First-principles data

When the 119Sn Mössbauer spectrum of CaSe₂Sn (space group P4/nmm, No. 129) is calculated with r2SCAN+rVV10, the Sn IS vs. CaSnO₃ or SnO₂ is 3.80 mm/s, the Sn Mössbauer ΔEQ is -0.55 mm/s, the main component Vzz of the EFG tensor at Sn is 6.69 ×10²¹ V/m² and the EFG asymmetry parameter η at the Sn site is 0.00.

When the 119Sn Mössbauer spectrum of C₂FKO₄Sn (space group P2₁/c, No. 14) is calculated with r2SCAN+rVV10, the Sn IS vs. CaSnO₃ or SnO₂ is 3.31 mm/s, the Sn Mössbauer ΔEQ is 2.11 mm/s, the main component Vzz of the EFG tensor at Sn is -24.9 ×10²¹ V/m² and the EFG asymmetry parameter η at the Sn site is 0.34.

We ran r²SCAN on the 119Sn Mössbauer spectrum of OSnTi₃ (space group Pm3̄m, No. 221) and found that its Sn IS vs. CaSnO₃ or SnO₂ is 1.45 mm/s and its Sn Mössbauer ΔEQ is 0.00 mm/s.

When the 119Sn Mössbauer spectrum of EuSn (space group Cmcm, No. 63) is calculated with r²SCAN, the Sn IS vs. CaSnO₃ or SnO₂ is 1.97 mm/s, the Sn Mössbauer ΔEQ is 1.50 mm/s, the main component Vzz of the EFG tensor at Sn is -17.3 ×10²¹ V/m² and the EFG asymmetry parameter η at the Sn site is 0.51.

We ran r²SCAN on the 119Sn Mössbauer spectrum of tau-B₆Ni₂₁Sn₂ and found that its Sn IS vs. CaSnO₃ or SnO₂ is 1.26 mm/s and its Sn Mössbauer ΔEQ is 0.00 mm/s.

We ran r²SCAN on the 119Sn Mössbauer spectrum of Au5Sn (space group P-1) and found that its Sn IS vs. CaSnO₃ or SnO₂ is 2.23 mm/s, its Sn Mössbauer ΔEQ is -0.29 mm/s, its main component Vzz of the EFG tensor at Sn is 3.10 ×10²¹ V/m² and its EFG asymmetry parameter η at the Sn site is 0.91.

When the 119Sn Mössbauer spectrum of Cu₂PSn (space group Pmmn, No. 59) is calculated with r²SCAN, the Sn IS vs. CaSnO₃ or SnO₂ is 2.45 mm/s, the Sn Mössbauer ΔEQ is -0.57 mm/s, the main component Vzz of the EFG tensor at Sn is 6.42 ×10²¹ V/m² and the EFG asymmetry parameter η at the Sn site is 0.67.

When the 119Sn Mössbauer spectrum of bct Sn (space group I4/mmm, No. 139) is calculated with r²SCAN, the Sn IS vs. CaSnO₃ or SnO₂ is 2.88 mm/s, the Sn Mössbauer ΔEQ is -0.11 mm/s, the main component Vzz of the EFG tensor at Sn is 1.38 ×10²¹ V/m² and the EFG asymmetry parameter η at the Sn site is 0.00.

When the 119Sn Mössbauer spectrum of ScSn (space group Pnma, No. 62) is calculated with r²SCAN, the Sn IS vs. CaSnO₃ or SnO₂ is 1.89 mm/s, the Sn Mössbauer ΔEQ is 1.01 mm/s, the main component Vzz of the EFG tensor at Sn is -11.8 ×10²¹ V/m² and the EFG asymmetry parameter η at the Sn site is 0.43.

When the 119Sn Mössbauer spectrum of Sb₅Sc₆Sn (space group C2/m, No. 12) is calculated with r2SCAN+rVV10, the Sn IS vs. CaSnO₃ or SnO₂ is 1.99 mm/s, the Sn Mössbauer ΔEQ is -0.08 mm/s, the main component Vzz of the EFG tensor at Sn is 0.99 ×10²¹ V/m² and the EFG asymmetry parameter η at the Sn site is 0.08.

When the 119Sn Mössbauer spectrum of Ca₃Ru₄Sn₄ (space group I4̄3m, No. 217) is calculated with r²SCAN, the Sn IS vs. CaSnO₃ or SnO₂ is 1.77 mm/s, the Sn Mössbauer ΔEQ is 1.66 mm/s, the main component Vzz of the EFG tensor at Sn is -20.1 ×10²¹ V/m² and the EFG asymmetry parameter η at the Sn site is 0.00.

When the 119Sn Mössbauer spectrum of S₂Sn (space group R3̄m, No. 166) is calculated with r2SCAN+rVV10, the Sn IS vs. CaSnO₃ or SnO₂ is 1.07 mm/s, the Sn Mössbauer ΔEQ is -0.09 mm/s, the main component Vzz of the EFG tensor at Sn is 1.07 ×10²¹ V/m² and the EFG asymmetry parameter η at the Sn site is 0.00.

When the 119Sn Mössbauer spectrum of O₈S₂SnTl (space group R3̄, No. 148) is calculated with r²SCAN, the Sn IS vs. CaSnO₃ or SnO₂ is 2.59 mm/s, the Sn Mössbauer ΔEQ is 0.11 mm/s, the main component Vzz of the EFG tensor at Sn is -1.37 ×10²¹ V/m² and the EFG asymmetry parameter η at the Sn site is 0.00.

When the 119Sn Mössbauer spectrum of ordered Mg₂Sn₀.₅Si₀.₅ (space group P4/mmm, No. 123) is calculated with r²SCAN, the Sn IS vs. CaSnO₃ or SnO₂ is 1.70 mm/s, the Sn Mössbauer ΔEQ is -0.29 mm/s, the main component Vzz of the EFG tensor at Sn is 3.45 ×10²¹ V/m² and the EFG asymmetry parameter η at the Sn site is 0.00.

When the 119Sn Mössbauer spectrum of Ba₂S₂SnTe₂ (space group P2₁/m, No. 11) is calculated with r2SCAN+rVV10, the Sn IS vs. CaSnO₃ or SnO₂ is 1.52 mm/s, the Sn Mössbauer ΔEQ is -0.24 mm/s, the main component Vzz of the EFG tensor at Sn is 2.65 ×10²¹ V/m² and the EFG asymmetry parameter η at the Sn site is 0.75.

When the 119Sn Mössbauer spectrum of LaNi₂Sn₂ (space group I4/mmm, No. 139) is calculated with r²SCAN, the Sn IS vs. CaSnO₃ or SnO₂ is 1.73 mm/s, the Sn Mössbauer ΔEQ is -1.12 mm/s, the main component Vzz of the EFG tensor at Sn is 13.6 ×10²¹ V/m² and the EFG asymmetry parameter η at the Sn site is 0.00.

When the 119Sn Mössbauer spectrum of Co₃SnTi₂ (space group P3̄m1, No. 164) is calculated with r²SCAN, the Sn IS vs. CaSnO₃ or SnO₂ is 1.19 mm/s, the Sn Mössbauer ΔEQ is -0.14 mm/s, the main component Vzz of the EFG tensor at Sn is 1.65 ×10²¹ V/m² and the EFG asymmetry parameter η at the Sn site is 0.00.

We ran r²SCAN on the 119Sn Mössbauer spectrum of Ni₆SnTa (space group P4/mmm, No. 123) and found that its Sn IS vs. CaSnO₃ or SnO₂ is 1.34 mm/s, its Sn Mössbauer ΔEQ is -0.14 mm/s, its main component Vzz of the EFG tensor at Sn is 1.64 ×10²¹ V/m² and its EFG asymmetry parameter η at the Sn site is 0.00.

When the 119Sn Mössbauer spectrum of Cs₂S₃Sn (space group C2/m, No. 12) is calculated with r2SCAN+rVV10, the Sn IS vs. CaSnO₃ or SnO₂ is 1.30 mm/s, the Sn Mössbauer ΔEQ is 1.36 mm/s, the main component Vzz of the EFG tensor at Sn is -14.6 ×10²¹ V/m² and the EFG asymmetry parameter η at the Sn site is 0.89.

We ran r2SCAN+rVV10 on the 119Sn Mössbauer spectrum of AsBaSn (space group P4/nmm, No. 129) and found that its Sn IS vs. CaSnO₃ or SnO₂ is 2.47 mm/s, its Sn Mössbauer ΔEQ is 1.90 mm/s, its main component Vzz of the EFG tensor at Sn is -22.9 ×10²¹ V/m² and its EFG asymmetry parameter η at the Sn site is 0.00.

When the 119Sn Mössbauer spectrum of Sr2Pt3SnGe4 (space group P-4m2) is calculated with r²SCAN, the Sn IS vs. CaSnO₃ or SnO₂ is 2.05 mm/s, the Sn Mössbauer ΔEQ is 1.30 mm/s, the main component Vzz of the EFG tensor at Sn is -15.7 ×10²¹ V/m² and the EFG asymmetry parameter η at the Sn site is 0.00.

We ran r²SCAN on the 119Sn Mössbauer spectrum of ordered YCu₂Sn₀.₅Ge₁.₅ (space group P4̄m2, No. 115) and found that its Sn IS vs. CaSnO₃ or SnO₂ is 1.84 mm/s, its Sn Mössbauer ΔEQ is 1.40 mm/s, its main component Vzz of the EFG tensor at Sn is -16.9 ×10²¹ V/m² and its EFG asymmetry parameter η at the Sn site is 0.00.

When the 119Sn Mössbauer spectrum of Au₈SiSn₂ (space group C2/m, No. 12) is calculated with r²SCAN, the Sn IS vs. CaSnO₃ or SnO₂ is 2.44 mm/s, the Sn Mössbauer ΔEQ is -0.50 mm/s, the main component Vzz of the EFG tensor at Sn is 5.88 ×10²¹ V/m² and the EFG asymmetry parameter η at the Sn site is 0.35.

When the 119Sn Mössbauer spectrum of langasite-type Ga₅La₃O₁₄Sn is calculated with r²SCAN, the Sn IS vs. CaSnO₃ or SnO₂ is 0.11 mm/s, the Sn Mössbauer ΔEQ is 0.38 mm/s, the main component Vzz of the EFG tensor at Sn is -4.55 ×10²¹ V/m² and the EFG asymmetry parameter η at the Sn site is 0.00.